First-principles data

one H2 molecule on free-standing monolayer 1H-MoS2 with a vacancy of one Mo and three of its S neighbours (cut from the upper face), chemisorbed
functional: r²SCAN+rVV10
remark: the defect has reconstructed, with an atom moved to another site; one such state, which may not be the lowest
height of its centre of mass above the sheet's mid-plane: 1.45 Å
lateral center-of-mass offset from the defect center: 2.02 angstrom
acute angle between the molecule's axis and the sheet's normal: 86 °
q_Bader(molecule): 0.00 e
closest H(molecule)···Mo(sheet) contact: 2.02 angstrom
H-H bond length in the molecule: 0.789 angstrom